{"compound": "Mn in the core of the Σ13 (431)[-111] STGB in FCC Cu", "system": "substitutional at Cu site, 3.07 solute atoms/nm²", "method": "PBEsol + Landauer transport", "remark": "the same calculation in r2SCAN missed its lab check on pure metals' clean boundaries; the functionals differ widely on the added resistance; what a magnetic solute adds depends strongly on the functional; may not be converged", "specific resistance of one spin channel alone (spin up) [fΩ m²]": 0.330, "specific resistance of one spin channel alone (spin down) [fΩ m²]": 0.579}
{"compound": "Σ75 (7-51)[11-2] symmetric tilt grain boundary in CsCl-type RuAl", "method": "LDA + Landauer transport", "remark": "the same calculation in r2SCAN missed its lab check on pure metals' clean boundaries; its magnetic state is unsure", "specific resistance of one spin channel alone (spin up) [fΩ m²]": 1.98, "specific resistance of one spin channel alone (spin down) [fΩ m²]": 1.98}
{"compound": "Co solute at the (11-21)[1-100] STGB in hcp Ru", "system": "substitutional at Ru site, 1.19 solute atoms/nm²", "method": "LDA + Landauer transport", "remark": "the same calculation in r2SCAN missed its lab check on pure metals' clean boundaries; what a magnetic solute adds depends strongly on the functional; the functionals differ on the solute's moment; may not be converged; its magnetic state is unsure", "specific resistance of one spin channel alone (spin up) [fΩ m²]": 0.837, "specific resistance of one spin channel alone (spin down) [fΩ m²]": 0.837}
{"compound": "bcc Mo Σ9 (114)[1-10] symmetrical tilt grain boundary containing Mn", "system": "substitutional at Mo site, 2.37 solute atoms/nm²", "method": "LDA + Landauer transport", "remark": "the same calculation in r2SCAN missed its lab check on pure metals' clean boundaries; what a magnetic solute adds depends strongly on the functional; the functionals differ on the solute's moment; may not be converged; its magnetic state is unsure", "specific resistance of one spin channel alone (spin up) [fΩ m²]": 1.63, "specific resistance of one spin channel alone (spin down) [fΩ m²]": 1.63}
{"compound": "Ni at the Σ5 (210)[001] symmetric tilt grain boundary in fcc Rh", "system": "substituting for Rh, 3.1 solute atoms per nm²", "method": "PBEsol + Landauer transport", "remark": "the same calculation in r2SCAN missed its lab check on pure metals' clean boundaries; what a magnetic solute adds depends strongly on the functional; the functionals differ on the solute's moment; may not be converged; its magnetic state is unsure", "specific resistance of one spin channel alone (spin up) [fΩ m²]": 0.831, "specific resistance of one spin channel alone (spin down) [fΩ m²]": 0.831}
{"compound": "Co substituting for Ni at the Σ5 (310)[001] symmetric tilt grain boundary in CsCl-type NiAl", "system": "3.86 solute atoms per nm²", "method": "r²SCAN + Landauer transport", "remark": "this method missed its lab check on pure metals' clean boundaries; the solute hardly binds there; the solute's site lies off the boundary plane; what a magnetic solute adds depends strongly on the functional; the functionals differ on the solute's moment; may not be converged", "specific resistance of one spin channel alone (spin up) [fΩ m²]": 1.16, "specific resistance of one spin channel alone (spin down) [fΩ m²]": 2.21}